Simulation summary

We ran DFT-PBEsol on monoclinic GaSb4As5 in Cm and found that its formation energy per atom is 0.1 eV atom⁻¹.
When cubic Pd-Al compound PdAl2 in Fm-3m (+6.75% shear strain between [110] and [001]) is calculated with HSE12 (remark: without LO-TO splitting), the highest phonon wavenumber at q = 0 (without LO–TO splitting) is 284 cm-1.
When orthorhombic Mg-Ru-Zn compound Mg2RuZn in Imm2 is calculated with DFT-r2SCAN, the electron-phonon resistivity at 300 K is 20 μΩ·cm.
We ran DFT-PBEsol on MgCu2SnSSe3 in Cm (remark: without LO-TO splitting) and found that its highest phonon wavenumber at q = 0 (without LO–TO splitting) is 331 cm-1.